Calculated properties

Within r2SCAN with hybrid band edges, a GaN channel with an amorphous Ba<sub>x</sub>Be<sub>1−x</sub>O (x = 0.8) dielectric (remark: a learned potential made the glass; this method failed a lab check: barrier for electrons) is found to have a conduction-band offset (Ba<sub>0.8</sub>Be<sub>0.2</sub>O<sub>1</sub> minus GaN) of 0.985 eV.
the ScSe (100) [Fm-3m]/ScAuSn (110) [F-43m] interface was studied in r2SCAN+rVV10, where its shortest film–substrate distance equals 2.74 Å and its interfacial dipole equals -1.20 eV.
Al<sub>2</sub>TiO<sub>5</sub> (011) [Cmcm] contacted by PtSb (10-10) [P6<sub>3</sub>/mmc] was studied in r2SCAN+rVV10 with HSE06 band edges (remark: this method failed a lab check: a barrier's change between two metals on one substrate), where its φ<sub>Bn</sub> equals 1.80 eV and its φ<sub>Bp</sub> equals 2.93 eV.
Within DFT (r2SCAN), the interface between Er<sub>3</sub>Si<sub>5</sub> and Si (100), with interfacial Li is found to have a specific interface energy γ<sub>i</sub> of 0.76 J/m2.
Sb in place of Si at the interface of WSi2(110) on Si(111) (0.49×10¹⁴ per cm²) was studied in DFT (r2SCAN) (remark: a nearly equal site gives another shift; the Fermi level reaches a band edge; an idealized interface; this method failed its lab check), where its Δφ<sub>Bn</sub>, doped minus clean interface equals -0.15 eV.
β-(Al<sub>x</sub>In<sub>1−x</sub>)<sub>2</sub>O<sub>3</sub> (x = 0.75)/β-Al<sub>x</sub>In<sub>1−x</sub>GaO<sub>3</sub> (x = 0.75), (001) orientation, at the in-plane lattice constant of β-Ga<sub>2</sub>O<sub>3</sub> was studied in a dielectric-dependent hybrid with spin–orbit coupling, where its conduction-band offset (β-Al<sub>0.75</sub>In<sub>0.25</sub>GaO<sub>3</sub> minus β-Al<sub>1.5</sub>In<sub>0.5</sub>O<sub>3</sub>) equals -0.401 eV, its calculated band gap E<sub>g</sub> of β-Al<sub>1.5</sub>In<sub>0.5</sub>O<sub>3</sub> equals 6.107 eV and its calculated band gap E<sub>g</sub> of β-Al<sub>0.75</sub>In<sub>0.25</sub>GaO<sub>3</sub> equals 5.496 eV.
Within r2SCAN+rVV10 with HSE06 band edges, the CuCl (110) [F-43m]/Ga<sub>2</sub>AsP (112) [P-4m2] [zincblende (110)] heterointerface, fit 2 (remark: not checked against measurements) is found to have a valence-band offset (CuCl minus Ga<sub>2</sub>AsP) of -0.49 eV and a conduction-band offset (CuCl minus Ga<sub>2</sub>AsP) of 0.12 eV.
the Sr<sub>3</sub>BiN (110) [Pm-3m]/MgB<sub>7</sub> (011) [Imma] interface was studied in r2SCAN+rVV10, where its work per unit area to separate the interface into two free surfaces equals 1.43 J/m2, its shortest film–substrate distance equals 2.07 Å and its interfacial dipole equals -3.19 eV.
F-43m YNiSb(110) on Pnma LaGaO3(001) was studied in r2SCAN+rVV10, where its work per unit area to separate the interface into two free surfaces equals 1.72 J/m2, its shortest film–substrate distance equals 2.12 Å and its interfacial dipole equals 0.04 eV.
SrCuAs (10-10) [P6<sub>3</sub>/mmc] contacted by FeAl<sub>3</sub>Si<sub>2</sub> (001) [Pbcn] was studied in r2SCAN+rVV10 with HSE06 band edges (remark: this method failed a lab check: a barrier's change between two metals on one substrate), where its φ<sub>Bn</sub> equals 0.56 eV and its φ<sub>Bp</sub> equals -0.04 eV.
the SiS<sub>2</sub> (100) [Ibam]/MoS<sub>2</sub> (0001) [R3m] heterointerface was studied in r2SCAN+rVV10 with HSE06 band edges, where its valence-band offset (SiS<sub>2</sub> minus MoS<sub>2</sub>) equals -1.26 eV and its conduction-band offset (SiS<sub>2</sub> minus MoS<sub>2</sub>) equals 1.20 eV.
I-42d CdSnP2(100) on I-42d MgGeAs2(001), fit 3 was studied in r2SCAN+rVV10 with HSE06 band edges (remark: not checked against measurements), where its valence-band offset (CdSnP<sub>2</sub> minus MgGeAs<sub>2</sub>) equals -0.14 eV and its conduction-band offset (CdSnP<sub>2</sub> minus MgGeAs<sub>2</sub>) equals -0.46 eV.